Calculated properties

tetragonal KN3 (I4/mcm)
functional: DFT-r2SCAN
r2SCAN high-frequency relative permittivity: 2.53
expt.: electronic permittivity 2.3

trigonal Ni2PdGa2 (No. 156)
functional: DFT-PBE
total magnetic moment per atom: 0.00 μ_B/atom

tetragonal LiF (No. 123)
functional: DFT-r2SCAN
E_f: -3.12 eV atom⁻¹
expt.: LiF (rock-salt, Fm-3m): formation enthalpy -146.3 kcal/mol

AgBaO2 (Cmcm)
functional: r²SCAN+rVV10, from the optical spectrum
Drude plasma frequency: 3.21 eV

monoclinic CsTa(PO4)2 (No. 11)
functional: a learned potential, harmonic, on a structure that the potential relaxed and DFT didn't
MLIP-predicted lowest ω_opt(Γ) (< 0 if imaginary): 31 cm⁻¹
maximum phonon frequency at Γ from a machine-learned interatomic potential (no NAC): 1283 cm⁻¹
phonon ω_min over cell-doubling q (ML potential, < 0 if imaginary): 13 cm⁻¹
largest imaginary phonon frequency from a machine-learning potential (given as negative, 0 if none): 0 cm⁻¹
maximum phonon frequency (machine-learning potential): 1314 cm⁻¹
MLIP-predicted mean phonon wavenumber: 473 cm⁻¹

KSH (R3m)
functional: r²SCAN+rVV10
total magnetic moment per atom: 0.00 μ_B/atom

hexagonal TbHg3 (No. 194)
functional: a learned potential, Reuss's bound at 300 K, on a structure that the potential relaxed and DFT didn't
Reuss bulk modulus at 300 K from a machine-learning interatomic potential: 70.7 GPa

monoclinic RbCu3Br2Cl2 (No. 5)
functional: DFT-r2SCAN
theoretical minimum vertical gap between the valence and conduction bands: 2.51 eV